crystal; symmetry; case; functional; result
rhombohedral SnZnSe2; R3m; -; DFT-LDA; hole mass (harmonic mean over directions) 0.333 m_e
rhombohedral Sc2InAlN4; R-3m; -; DFT (PBEsol); "hole mass (harmonic mean over directions) 0.633 m_e; shear modulus (Hill average) 124.1 GPa; Young's modulus (Hill average) 311.7 GPa; elastic constant C11 408.7 GPa; elastic constant C12 133.5 GPa"
MgZn4O5; I-4; -; DFT (PBEsol); "hole mass (harmonic mean over directions) 0.572 m_e; shear modulus (Hill average) 40.47 GPa; Young's modulus (Hill average) 110.7 GPa; elastic constant C11 181.7 GPa; elastic constant C12 109.5 GPa"
trigonal ordered GaTe0.5Se0.5; P-3m1; two-dimensional structure, 1 ML; r²SCAN+D3(BJ); hole mass (harmonic mean over directions) 0.203 m_e
tetragonal Pb4HfZr3O12; I4mm; -; DFT (PBEsol); hole mass (harmonic mean over directions) 0.564 m_e
monoclinic Zn2SiGeN4; Pc; -; DFT (PBE); hole mass (harmonic mean over directions) 1.065 m_e
monoclinic ordered Hf0.5Ti0.5S2; P2/m; two-dimensional structure, 2 layers thick; r2SCAN meta-GGA; hole mass (harmonic mean over directions) 0.223 m_e
Janus SnSSe; P3m1; sheet, 3 layers; DFT-LDA; hole mass (harmonic mean over directions) 0.442 m_e